monoclinic AuCl3 (gold trichloride) (space group P21/c), shear strain of +3% between the [001] and [010] directions
functional: PET-OMAD-S+D3(BJ) (machine-learned potential)
strain energy: 0.846 meV/atom
shearing stress (τ): 0.392 GPa

A15 trichromium silicide, +3% biaxial strain in (001), no Poisson relaxation
functional: DFT-r2SCAN
remark: doubtful
strain energy: 38.65 meV/atom

IrSiP (space group Pmn21), +1.5% biaxial strain in the (010) plane, other dimensions held
functional: mBEEF
strain energy: 9.460 meV/atom
avg. in-plane stress (+ = tension): 6.704 GPa

YLuN2 (space group P-3m1), +1.2% biaxial strain in the (0001) plane
functional: DFT-r2SCAN
strain energy: 4.639 meV/atom
avg. in-plane stress (+ = tension): 4.741 GPa

tetragonal Mn2Zn3Zr (space group P4/mmm), -3% biaxial strain in (001), no Poisson relaxation
functional: PET-OMat-S (machine-learned potential)
strain energy: 17.80 meV/atom
avg. in-plane stress (+ = tension): -6.629 GPa

trigonal ordered In0.5Ga0.5P (space group P3m1), -3% isotropic strain within the (0001) plane
functional: GFN1-xTB (tight binding)
strain energy: 19.55 meV/atom
avg. in-plane stress (+ = tension): -4.492 GPa

tetragonal IrMn3 (space group I4/mmm), +2.4% isotropic strain within the (001) plane
functional: MACE-MPA-0 (machine-learned potential)
strain energy: 8.168 meV/atom
avg. in-plane stress (+ = tension): 3.958 GPa

monoclinic ordered Ga0.25In0.25Al0.5N (space group C2/m), +0.75% strain applied along the [001] axis
functional: DFT-r2SCAN
strain energy: 0.533 meV/atom
uniaxial tensile stress (negative in compression): 2.475 GPa

orthorhombic LaYO3 (lanthanum yttriate) (space group Imma), -1% isotropic strain within the (100) plane
functional: PET-OMat-S (machine-learned potential)
strain energy: 2.537 meV/atom
avg. in-plane stress (+ = tension): -2.626 GPa

epsilon-Bi2O3 (space group Pccn), -3.6% biaxial strain in the (001) plane
functional: CHGNet 0.3.0 (machine-learned potential)
remark: doubtful: it relaxed to a cell whose proportions differ from the given one's by over 8%
strain energy: 10.10 meV/atom
avg. in-plane stress (+ = tension): -2.297 GPa

monoclinic AsB4P2Sb (space group Pm), shear strain of +3% between the [010] and [001] directions
functional: DFT-PBEsol
strain energy: 3.849 meV/atom
shearing stress (τ): 3.065 GPa

Fe7Al (space group I4/mmm), +1.2% biaxial strain in the (001) plane
functional: DFT (LDA)
strain energy: 2.420 meV/atom
avg. in-plane stress (+ = tension): 2.933 GPa

Sn4Ge2Se3Te3 (space group P2/m), +1% biaxial strain in the (001) plane, other dimensions held
functional: PET-MAD-S 1.6 (machine-learned potential)
strain energy: 1.759 meV/atom
avg. in-plane stress (+ = tension): 0.975 GPa

FePtNi14 (space group Amm2), -1.5% biaxial strain in the (100) plane
functional: EAM (force field)
strain energy: 6.414 meV/atom
avg. in-plane stress (+ = tension): -6.408 GPa

trigonal BaMg2O8P2 (space group P-3), -2% isotropic strain within the (0001) plane
functional: SevenNet-0 (machine-learned potential)
strain energy: 4.189 meV/atom
avg. in-plane stress (+ = tension): -2.091 GPa

tetragonal CaWO4 (calcium tungsten oxide) (space group I41/a), +2% isotropic strain within the (100) plane
functional: PET-OMat-S (machine-learned potential)
remark: doubtful: this method may have relaxed the cell to another structure than the given one
strain energy: -3.812 meV/atom
avg. in-plane stress (+ = tension): 0.081 GPa

Ag3Al5 (space group Cm), +2% biaxial strain in the (001) plane
functional: EAM (force field)
strain energy: 5.112 meV/atom
avg. in-plane stress (+ = tension): 2.245 GPa

Co2AlSi2 (space group P-3m1), -3% biaxial strain in the (0001) plane, other dimensions held
functional: MACE-MPA-0 (machine-learned potential)
strain energy: 30.70 meV/atom
avg. in-plane stress (+ = tension): -14.24 GPa

trigonal BaGe4O9 (barium tetragermanate) (space group P321), +1.6% biaxial strain in (11-20), no Poisson relaxation
functional: r2SCAN+rVV10
strain energy: 4.889 meV/atom
avg. in-plane stress (+ = tension): 3.613 GPa

orthorhombic ordered In0.25Al0.75P0.25As0.75 (space group Pmm2), uniaxial [001] strain of -2.4%, laterally clamped
functional: DFT-PBEsol
strain energy: 4.379 meV/atom
uniaxial tensile stress (negative in compression): -2.477 GPa

Xe (space group Im-3m), +3.6% shear strain between [001] and [110]
functional: r2SCAN+D3(BJ)
strain energy: 0.821 meV/atom
shearing stress (τ): 0.116 GPa

Sb2Te3 (space group P-3m1), +1% uniaxial strain along [1-100]
functional: CHGNet 0.3.0+D3(BJ) (machine-learned potential)
strain energy: 0.072 meV/atom
uniaxial tensile stress (negative in compression): 0.089 GPa

MgZnMo2O8 (space group P2), +0.75% shear strain between [010] and [001]
functional: PET-OMAD-S (machine-learned potential)
strain energy: 0.100 meV/atom
shearing stress (τ): 0.389 GPa

altaite (lead(II) telluride), shear strain of +2.4% between the [110] and [001] directions
functional: PET-OMat-S (machine-learned potential)
strain energy: 0.617 meV/atom
shearing stress (τ): 0.230 GPa